Calculated properties

revTPSS predicts that BAs (#194) has a formation energy of 0.90 eV per atom. DFT (r2SCAN) gives SnGeSi2O8 (Pmmm) (remark: doubtful: it includes the strain energy of another functional's geometry) a formation energy of -2.29 eV per atom. r2SCAN+rVV10 gives lanthanum tantalum oxide (La2Ta2O9) (#12) (remark: doubtful: it includes the strain energy of another functional's geometry) a formation energy of -3.14 eV per atom. PET-MAD-S 1.6 (machine-learned potential) gives yttrium tantalum carbide (YTaC2) (#166) a formation energy of -0.63 eV per atom. DFT (PBE) gives molybdenum tungsten oxide (MoWO5) (#107) a formation energy of -1.89 eV per atom. DFT (PBEsol) gives niobium rhodium germanide (NbRh6Ge6) (#191) a formation energy of -0.42 eV per atom. DFT (r2SCAN) gives scandium ruthenium germanide (ScRuGe2) (#225) a formation energy of -0.39 eV per atom. DFT (LDA) predicts that bismuth manganese sulfide (BiMnS3) (#12) (remark: doubtful: it includes the strain energy of another functional's geometry) has a formation energy of -0.41 eV per atom. AM05 gives Ni4AgCuSn2 intermetallic (#6) (remark: doubtful: it includes the strain energy of another functional's geometry) a formation energy of -0.10 eV per atom. DFT (PBE) predicts that Pd4InGa intermetallic (#187) (remark: doubtful: it includes the strain energy of another functional's geometry) has a formation energy of -0.45 eV per atom. MACE-MPA-0 (machine-learned potential) gives hafnium molybdenum sulfide (HfMoS3) (#11) a formation energy of -1.13 eV per atom. DFT (PBE) gives corundum-type In2O3 (R-3c) a formation energy of -1.50 eV per atom. As measured, In2O3 (R-3c) has a formation enthalpy of -925.92 kJ/mol (α, 298 K). SevenNet-l3i5 (machine-learned potential) predicts that Sr2PbGeO6 (#225) has a formation energy of -1.90 eV per atom. PET-OMat-S (machine-learned potential) gives IrAl6 intermetallic (#139) a formation energy of -0.26 eV per atom. DFT (PBE) predicts that Mg4Pt4NiSn6 intermetallic (#160) has a formation energy of -0.57 eV per atom. MACE-MPA-0 (machine-learned potential) predicts that lutetium cobalt boride (LuCo3B2) (#191) has a formation energy of -0.53 eV per atom.